{"formula": "Ag2Au2Zn7", "sg": "C2/m, #12", "xc": "DFT-r2SCAN", "N_4d(EF) of Ag in states/(eV·Ag atom)": 0.033, "N_5d(EF) of Au in states/(eV·Au atom)": 0.049, "N_3d(EF) of Zn in states/(eV·Zn atom)": 0.005}
{"formula": "Hf2Pd3Hg", "sg": "P4mm, #99", "xc": "DFT-r2SCAN", "L*": 71, "a* value": -1, "CIELAB b*": -3, "C*": 3}
{"formula": "Na2CoTe2F", "sg": "P-3m1, #164", "xc": "DFT-r2SCAN", "Na–F nearest-neighbor distance [angstrom]": 2.46, "Co–Te nearest-neighbor distance [angstrom]": 2.57, "Na–Te nearest-neighbor distance [angstrom]": 3.22}
{"formula": "Ce2TaS6", "sg": "P21/c, #14", "xc": "DFT-r2SCAN", "ħω_p [eV]": 0.44, "rms Fermi velocity ⟨v_F²⟩^(1/2) [×10⁵ m/s]": 0.51, "λ × ρ0 [×10⁻¹⁶ Ω m²]": 144, "lowest free-carrier plasma energy [eV]": 0.30, "largest intraband plasma frequency [eV]": 0.60, "product of bulk resistivity and mean free path (ρ0λ) along the optimal axis [×10⁻¹⁶ Ω m²]": 83.3}
{"formula": "BaEuMgSb2", "sg": "Cmc21, #36", "xc": "r²SCAN+rVV10", "logarithmic volume derivative of the magnetic moment": -0.02, "bulk modulus [GPa]": 34.0}
{"formula": "Sc3Mg2Zr2", "sg": "Cmmm", "xc": "DFT-r2SCAN", "V/N [Å³/atom]": 23.8}
{"formula": "silver(II) hexafluoroantimonate", "sg": "P-1, #2", "xc": "r²SCAN+rVV10", "stiffness coefficient c11 [GPa]": 33.2, "stiffness coefficient c12 [GPa]": 12.0, "stiffness coefficient c13 [GPa]": 16.7, "stiffness coefficient c22 [GPa]": 53.2, "stiffness coefficient c23 [GPa]": 18.2, "stiffness coefficient c33 [GPa]": 43.3}
{"formula": "C2H4Li2N2O6S", "sg": "P21/c, #14", "xc": "r²SCAN+rVV10", "bulk elastic modulus [GPa]": 40}
{"formula": "Ti4TaN4", "sg": "I4/m, #87", "xc": "DFT-r2SCAN", "DOS(EF) [per eV per atom]": 0.40}
{"formula": "PdPt9Zn2", "sg": "P4/mmm, #123", "xc": "DFT-r2SCAN", "N_4d(EF) of Pd in states/(eV·Pd atom)": 0.69, "N_5d(EF) of Pt in states/(eV·Pt atom)": 0.87, "N_3d(EF) of Zn in states/(eV·Zn atom)": 0.009}
{"formula": "NiIr4", "sg": "R-3m, #166", "xc": "DFT-r2SCAN", "imaginary part of the interband dielectric function at 0.5 eV": 177, "imaginary part of the interband dielectric function at 0.75 eV": 98, "imaginary part of the interband dielectric function at 1 eV": 62, "imaginary part of the interband dielectric function at 1.25 eV": 45, "imaginary part of the interband dielectric function at 1.5 eV": 39, "imaginary part of the interband dielectric function at 2 eV": 31}
{"formula": "K2NaTcO4", "sg": "I-4, #82", "xc": "r²SCAN shifted to the HSE06 gap", "refractive index in the long-wavelength limit": 1.88, "high-frequency dielectric constant": 3.53, "index of refraction n for 589 nm light": 2.02, "Δn(λ → ∞)": 0.139, "double refraction for 589 nm light": 0.104, "photon energy hν at the 1 per micron onset of direct absorption [eV]": 2.22}
{"formula": "TiTaRhPt", "sg": "I-4m2, #119", "xc": "DFT-r2SCAN", "bare conduction-electron plasma energy Ep [eV]": 4.75, "minimum principal-axis bare plasma energy ħω_p,min [eV]": 4.65, "lowest volume plasmon energy Ep [eV]": 13.56, "solar absorptance of an opaque sample [%]": 41, "VLT (10 nm film) [%]": 19, "width of the hyperbolic frequency range [eV]": 0.00}
{"formula": "Cs3ZnBr5", "sg": "I4/mcm, #140", "xc": "r²SCAN+rVV10", "E_hull [meV/atom]": 0.0, "E_coh per atom [eV per atom]": 3.04, "calculated density [g/cm^3]": 4.23}
{"formula": "CaZnGa", "sg": "Pnma", "xc": "DFT-r2SCAN", "stiffness coefficient c11 [GPa]": 97.4, "stiffness coefficient c12 [GPa]": 20.5, "stiffness coefficient c13 [GPa]": 30.9, "stiffness coefficient c22 [GPa]": 129, "stiffness coefficient c23 [GPa]": 37.0, "stiffness coefficient c33 [GPa]": 98.1}
{"formula": "Rb2IrBr2Cl4", "sg": "I4/mmm, #139", "xc": "r²SCAN+rVV10", "Ir–Cl nearest-neighbor distance [angstrom]": 2.34, "Ir–Br nearest-neighbor distance [angstrom]": 2.46, "Rb–Cl nearest-neighbor distance [angstrom]": 3.49}
{"formula": "gillardite (Cu3Ni(OH)6Cl2)", "xc": "DFT-HSE06", "theoretical lowest direct bandgap [eV]": 3.88}
{"formula": "NbOF3", "sg": "Cmcm", "xc": "r²SCAN+rVV10", "size of the O NMR quadrupolar coupling CQ [MHz]": 1.25, "highest nuclear quadrupole resonance frequency of oxygen [MHz]": 0.343}
{"formula": "ordered Hf0.25Zr0.5Ti0.25N", "sg": "P2/m, #10", "xc": "DFT-r2SCAN", "DOS at the Fermi level (SOC included) [per eV per atom]": 0.35, "atomisation energy per atom including spin-orbit effects [eV per atom]": 7.02}
{"formula": "CaGa2Te4", "sg": "I-4, #82", "xc": "r²SCAN+rVV10", "formation energy [eV per atom]": -0.75}
{"formula": "ScMg2Pd", "sg": "F-43m", "xc": "DFT-r2SCAN", "average Bader volume of Sc [Å³]": 13.1, "average Bader volume of Mg [Å³]": 8.8, "average Bader volume of Pd [Å³]": 44.5}
{"formula": "In8SnBi6", "sg": "R-3", "xc": "r²SCAN+rVV10", "N_5s(EF) of In in states/(eV·In atom)": 0.16, "N_5p(EF) of In in states/(eV·In atom)": 0.26, "N_5s(EF) of Sn in states/(eV·Sn atom)": 0.070, "N_5p(EF) of Sn in states/(eV·Sn atom)": 0.54, "N_6s(EF) of Bi in states/(eV·Bi atom)": 0.050, "N_6p(EF) of Bi in states/(eV·Bi atom)": 0.35}
{"formula": "Mg2Pd9Te", "sg": "P4/mmm, #123", "xc": "DFT-r2SCAN", "imaginary part of the interband dielectric function at 0.5 eV": 87, "imaginary part of the interband dielectric function at 0.75 eV": 54, "imaginary part of the interband dielectric function at 1 eV": 42, "imaginary part of the interband dielectric function at 1.25 eV": 34, "imaginary part of the interband dielectric function at 1.5 eV": 30, "imaginary part of the interband dielectric function at 2 eV": 23}
{"formula": "niobium gallium carbide", "sg": "R-3m, #166", "xc": "DFT-r2SCAN", "V/N [Å³/atom]": 14.6}